Q: What does HSE give for In₂PN in Pmc2₁ (remark: doubtful: it includes the strain energy of another functional's geometry)?
A: The mixing enthalpy with respect to P63mc InN and P63mc InP is 110.5 meV per atom.

Task: estimate the GGA-PBEsol result for In₈P₇N in P3m1.
Answer: mixing enthalpy with respect to P63mc InN and P63mc InP 44.23 meV per atom